{"compound": "β-Si3N4(10-10) with 4.5 NH2 and 4.5 NH per nm²", "system": "band of the rock of NH2 bonded to Si (4 modes per cell) at the reacting site before the step N-H* + Hf(NMe2)4 → N-Hf(NMe2)3* + HNMe2, 1.3 nm² cell", "method": "PBEsol", "remark": "not checked against measurements; rough, from few k-points", "infrared band strength per cell, summed over the two in-plane axes [km/mol]": 760}
{"compound": "TiAl3", "space_group": "#139", "system": "point defect Rh_Ti, element-rich limits at μi = μi(pure element) or where a vacancy formation energy reaches zero, other compounds neglected", "method": "PBEsol on r2SCAN geometries", "remark": "not checked against measurements", "solution energy of Rh under Ti-rich conditions, relative to bulk Rh [eV]": -0.08, "solution energy of Rh under Al-rich conditions, relative to bulk Rh [eV]": -1.70}
{"compound": "reaction Ti(N(CH3)2)3(Cp)* → Ti(CH3NCH2)(N(CH3)2)2(Cp)* + H* on Si-terminated C54-TiSi2(111) precovered with 4.4 I per nm²", "system": "periodic surface cell of 1.82 square nanometres", "method": "optB88-vdW//rev-vdW-DF2", "remark": "the same calculation in rev-vdW-DF2 missed its lab check on clean surfaces' barriers", "activation energy (Ea) relative to the adsorbed reactant state [eV]": 0.62, "transition-state energy relative to the gas-phase reactant [eV]": -0.19}
{"compound": "thermal ALD of WSi2 on Si-terminated tetragonal WSi2(112) from WOF4, then SiH3Cl", "system": "doses: 10 Pa for 2 s then 100 Pa for 10 s, with 5 s purges", "method": "a mean-field microkinetic model on r2SCAN+rVV10//rev-vdW-DF2 (worse than guessing on published processes)", "remark": "this model missed its lab check; some by-products' volatility is assumed; saturation is unsure, as dense layers rebuild the surface; no growth of WSi2, with solid SiO2 favoured; that may be false, as this functional puts deposition too far uphill", "net Si atom uptake per ALD cycle at 300 °C [atoms/nm²]": 0.15, "net W atom uptake per ALD cycle at 300 °C [atoms/nm²]": 0.00}
{"compound": "bare Ti(0001)", "system": "surface Ti atom (bonded to 9 Ti, and to 2 C and 2 O of the adsorbate; 0.3 Å above the adsorbate-free surface's top heavy atom) beside reacted Mo(CO)6 (split into C4MoO4 (on Ti), C (on Ti), O (on Ti) and CO (on Ti)), coverage 0.84 per nm²", "method": "PBEsol ΔSCF on r2SCAN+rVV10 geometries", "remark": "its lab check passed, but had no case like this; other products may be lower", "Ti 2p3/2 binding energy (referenced to the Fermi level, calibrated to one measured line) [eV]": 454.07, "XPS chemical shift of Ti 2p3/2 from the substrate component [eV]": 0.34}
{"compound": "freestanding (10-10)-oriented α-Ga2O3 (corundum structure, R-3c) film 6 cation layers thick", "system": "indexed with a = 5.0 Å, b = 5.0 Å, c = 13.4 Å, no adsorbates", "method": "r2SCAN+rVV10", "remark": "not checked against measurements; it may have no barrier to the lower form; only metastable", "surface energy per unit area (mean of both faces) [J/m²]": 2.0, "relative energy vs. the bulk β-C2/m structure [meV per cation]": 695.8, "relative energy (vs. this slab's lowest-energy structure found) [meV per cation]": 35, "absolute vacuum-level difference between the two surfaces [eV]": 0.00}
{"compound": "wurtzite BeO", "space_group": "P63mc", "system": "F on O's site, net spin 1 μB at charge -2 and 0 μB at charge -3, in a metastable form at charge -3", "method": "r2SCAN", "remark": "one charge is never the lowest (negative U); such values missed their lab check", "emission bandwidth at 0 K for hole capture by a center of charge -3 [eV]": 0.70}
{"compound": "amorphous In-Ga-Zn oxide (In:Ga:Zn = 1:3:6)", "system": "Zn atom (bonded to 4 O; 3.90 Å from the defect) at an O vacancy with one H 2.9 Å away (charge -1; as H on metal; the missing O was bonded to 1 Ga and 3 Zn; the metals nearest to the vacant site are Zn at 1.7 Å, Ga at 1.7 Å, Zn at 1.7 Å, Zn at 2.6 Å and Zn at 2.9 Å)", "method": "r2SCAN", "remark": "not checked against measurements; a learned potential made the glass; metals trap two of the electrons, and in HSE06 such forms are almost never as stable as charge +1; without the cell's charged background, about 0.2 eV higher per unit of positive charge; with the core hole its sign may differ", "initial-state Zn 1s core-level binding energy shift relative to the Zn average in the defect-free film [eV]": -0.28, "change in the atom's initial-state Zn 1s binding energy on introducing the defect [eV]": 0.00}
{"compound": "initially bare rutile GeO2(110), after replacing 1.9 O per nm² by 2 Br each", "system": "1.07 nm² cell", "method": "r2SCAN+rVV10", "remark": "from a provisional projection; sensitive to the slab's thickness", "initial-state average ICOHP of the back bonds to O left unbroken, for surface Ge that gains 1 added Br neighbors [eV]": -5.55, "average Ge-O back-bond ICOHP after surface modification (unbroken bonds, surface Ge with 1 added Br) [eV]": -5.47}
{"compound": "C diffusion along the coherent interface of Ir(111) with Ru(0001)", "system": "1:1 surface unit cells, twist angle 0°, in-plane strain in Ru of 0.5% and 0.5%", "method": "RPBE", "remark": "the same calculation in r2SCAN missed its lab check; an idealized interface", "activation energy for diffusion along [-101] (including any defect formation energy) [eV]": 1.26, "activation energy for diffusion along [1-21] (including any defect formation energy) [eV]": 1.26, "activation energy in the easiest direction minus the bulk value [eV]": -0.23, "ΔQ + E_seg for the direction of lowest activation energy, with ΔQ = Qgb − Q_bulk [eV]": -0.67}
{"compound": "ScF3(100) at its fivefold site", "system": "reaction Sc* + 3 F* + 2 HI(g) → Sc vacancy + ScFI2(g) + 2 HF(g) at a top Sc atom (originally bonded to 5 F), 1.62 nm² cell", "method": "RPBE//r2SCAN+rVV10", "remark": "r2SCAN+rVV10 missed its lab check on which materials etch; includes a rearrangement of the surface; the vacancy's form may be peculiar to r2SCAN+rVV10", "overall reaction energy per removed atom [eV]": 5.11}
{"compound": "O interstitial near the amorphous HfO2/amorphous Al2O3 interface", "system": "5.1 Å from interface 2 in a-Al2O3, bonded to 2 O for q = +2 and to 3 Al for q = -2", "method": "TASK", "remark": "one site in one model; one charge is only metastable; the glass itself may hold the carrier; includes a wider rearrangement of the stack; the defect moves or rebonds away from this site; not converged with the cell's size; the same calculation in HSE06 missed its lab check", "-1/-2 trap level above the valence band edge of amorphous HfO2 [eV]": 0.16}
{"compound": "a-InGaZnO4 model prepared by cooling at 3 K/ps", "system": "Ga atom (neighbours O at 1.85, 1.88, 1.92, 1.94 and 2.23 Å; nearest metal Zn at 2.91 Å; 2.34 Å from the defect) at an O vacancy (charge +2; the missing O was bonded to 2 In and 1 Ga; nearest metals Ga at 2.3 Å, In at 2.5 Å, Zn at 2.6 Å, In at 2.9 Å and Zn at 3.2 Å)", "method": "r2SCAN", "remark": "not checked against measurements; a learned potential made the glass; includes a lasting rearrangement of the glass; without the cell's charged background, about 0.2 eV higher per unit of positive charge; with the core hole its sign may differ", "initial-state Ga 1s core-level binding energy shift relative to the Ga average in the defect-free film [eV]": 0.41, "change in the atom's initial-state Ga 1s binding energy on introducing the defect [eV]": 0.66}
{"compound": "silver interstitial in amorphous W50Si20N30", "system": "starting positions at the largest voids, after relaxation, mean over sites", "method": "RPBE on r2SCAN geometries", "remark": "the same calculation in r2SCAN missed its lab check; a learned potential made the glass; the glass settled further at some sites; other atoms move most in some hops; some hops don't start from their lowest state; single hops understate the barrier to diffusion", "migration barrier of the lowest-energy single hop, relative to its starting site [eV]": 1.65, "saddle-point solution energy of the lowest-barrier hop vs. bulk Ag [eV]": 3.35}
{"compound": "sinoite (Si2N2O)", "system": "point defect Sb_Si, total spin moment of 0 μB in the +1 charge state and 1 μB in the 0 charge state", "method": "DD-r2SCAN", "remark": "such values missed their lab check", "reorganisation energy λ for q = +1, starting at the q = 0 equilibrium geometry [eV]": 1.92, "mean number of phonons emitted (Huang–Rhys factor) on relaxing in charge state +1 from the charge 0 geometry": 62, "ħΩ (charge +1, +1/0 configuration coordinate) [meV]": 28, "reorganisation energy λ for q = 0, starting at the q = +1 equilibrium geometry [eV]": 1.90, "mean number of phonons emitted (Huang–Rhys factor) on relaxing in charge state 0 from the charge +1 geometry": 51, "ħΩ (charge 0, +1/0 configuration coordinate) [meV]": 34}
{"compound": "Ga interstitial near the amorphous Al2O3/amorphous InGa3Zn2O8 interface", "system": "6.8 Å into the amorphous InGa3Zn2O8 from interface 1, bonded to 4 O at charge +3, bonded to 1 In + 3 O at charge +1", "method": "r2SCAN", "remark": "one site in one model; includes a wider rearrangement of the stack; not converged with the cell's size; the same calculation in HSE06 missed its lab check", "Hubbard U of the defect level, U_eff, with q = +2 as the middle charge state [eV]": -2.18}